Calculated properties

Crystal, Symmetry, Functional, Theoretical density [g/cm³], Energy above the convex hull of competing phases [meV per atom], Cohesive energy per atom [eV atom⁻¹]
ZrSrN₂, "P6₃/mmc, hexagonal", r²SCAN+rVV10, 5.98, -101, 6.02
ZrCs₂S₂Cl₂, "I4/mmm, tetragonal", r²SCAN, 3.66, 44, 4.23